Calculated properties

YScGa4N6 in Cm, substitutional Zn on the Ga site (Zn_Ga) (site 2 of 2), 25% Zn by WC -> cell spin magnetic moment 0.964 μB, maximum local spin moment 0.108 μB
InGa4As5 in I-4 by PET-MAD-S 1.6+D3(BJ) (machine-learned potential) -> bulk elastic modulus 63 GPa